Task: estimate the DFT-r2SCAN result for diffusion of oxygen-site sulfur via oxygen vacancies in ZrSiO4 (I41/amd) (zircon-type, charge state 0) (remark: only the highest hops were relaxed with spin polarisation).
Answer: Em (along [1 1 -1] and possibly other directions) 3.90 eV

Task: estimate the DFT-r2SCAN result for Sc5Ga2Ge (I4/mcm).
Answer: Curie temperature (Tc) 26 K, T_ord (mean field) 31 K, Curie-Weiss temperature θCW 31 K and bandwidth of spin-wave excitations 140 meV

Q: What does DFT-r2SCAN give for La2PtCuSn4 (Amm2)?
A: The electric field gradient Vzz at Pt is 1.49 ×10²¹ V/m², the asymmetry parameter of the electric field gradient at Pt is 0.38 and the asymmetry parameter of the electric field gradient at Cu is 0.06.

Q: What does DFT-r2SCAN give for Co3Sn2 (R-3m)?
A: The electric field gradient Vzz at Co is 2.59 ×10²¹ V/m², the asymmetry parameter of the electric field gradient at Co is 0.07, the size of the Co NMR quadrupolar coupling CQ is 26.3 MHz and the highest Co NQR frequency is 5.63 MHz.

Q: What does DFT-r2SCAN give for Ca4TbO(BO3)3 (Cm) (T/K = 300)?
A: The lattice thermal conductivity κ_pure of isotopically pure material is 1.7 W/mK and the heat-capacity-weighted anharmonic linewidth (% of frequency) is 5.0.

Task: estimate the DFT-r2SCAN result for SmZn2 (Imma).
Answer: E_hull 0.0 meV/atom

Task: estimate the r2SCAN+rVV10 result for Ba4AgI5 (Immm).
Answer: magnetization M 0.00 μ_B/atom

Q: What does DFT-r2SCAN give for a V(Y)^0 center in ZrNiAl-type YPdAl (Y-rich growth conditions)?
A: The defect formation energy without geometry optimisation is 3.48 eV.